{"compound": "PbHgSSe", "space_group": "P63mc", "system": "at 1 GPa", "method": "HSE06", "computed smallest direct gap [eV]": 1.534}